First-principles data

According to SCAN, PbAg2GeO4 (I222, no. 23) (P = 8 GPa) has an atomic volume of 13.7 Å3/atom.